crystal, symmetry, theory, polycrystalline longitudinal sound velocity [km s⁻¹], polycrystalline shear wave velocity [km s⁻¹], Θ_D (elastic) [K]
ordered Sn0.6Si0.1Ge0.3, Imm2, r²SCAN, 4.188, 2.420, 258.1